Calculated properties

According to HSE06, the neutral silver vacancy (VAg) in tetragonal Pd5Ag2Te (I4mm, no. 107) (32-atom host supercell) has a density of states within about 0.4 eV of the Fermi level of 0.314 states/eV per atom.